When a Fe_Ti center in titanite (CaTiSiO5) (space group C2/c) is calculated with r2SCAN with HSE06 band edges (remark: further charges may be stable), the no. of unpaired e⁻ (charge +1) is 3, the no. of unpaired e⁻ (charge 0) is 4, the no. of unpaired e⁻ (charge -1) is 5 and the no. of unpaired e⁻ (charge -2) is 4.
We ran r2SCAN meta-GGA on a pair of Ga_In and In_Ga antisite defects in In4Ga (space group P4/nbm) (charge: 0) and found that its site-exchange energy for two neighboring atoms is 0.22 eV.
When a random solid solution of Cu2ZnSn0.25Ge0.75S4 (space group Pmn2_1) is calculated with HSE06 hybrid DFT, the calculated SOC-corrected band gap is 1.61 eV and the calculated Eg bowing factor is 0.13 eV.
We ran r2SCAN+rVV10 with HSE06 band edges on C on O's site in o'-P2O5 (space group Pnma) (site 8d at 0.13 0.0 0.29, in the growth that favours it most) and found that its formation energy with the Fermi level at midgap is 3.93 eV.
We ran r2SCAN with HSE06 band edges on a V_Mg center in Na6MgS4 (space group P6_3mc) (remark: further charges may be stable) and found that its ZPL (e⁻ capture at q = 0) is 2.06 eV, its Franck–Condon relaxation energy on electron trapping by the 0 charge state is 2.24 eV, its average phonon energy for electron capture in charge state 0 is 26 meV, its lower limit of the Huang-Rhys parameter for electron capture at q = 0 is 86.2 and its classical barrier for nonradiative electron capture in the 0 charge state is 0.00 eV.
When the (010) surface of Y4C5 (space group Pbam) (outermost layer a half-occupied layer of Y, subsurface C and Y and, on the other side, outermost layer a half-occupied layer of Y, subsurface C) is calculated with r2SCAN meta-GGA, the γ_avg is 1.83 J m-2 and the average of the principal surface stresses (mean of both faces, tension positive) is 0.3 N/m.
We ran r2SCAN+rVV10 on a random solid solution of CuAl(Te1−xSex)2 (x = 0.104) (space group I-42d) and found that its volume is 26 Å^3/atom.
When the (001) surface of Ga2VO4 (space group Imma) (outermost layer Ga, subsurface 2 O) is calculated with r2SCAN meta-GGA, the vacuum work function is 3.5 eV.